Computed values

SrCa2Te3 in Immm, (010) surface, 16.1 Å film; SevenNet-0 (machine-learned potential); surface energy σ 0.25 J/m^2
Ti4Co3Pd(11-20) slab in R-3m, 8.5 Å thick layer; GGA-PBEsol; workfunction 4.07 eV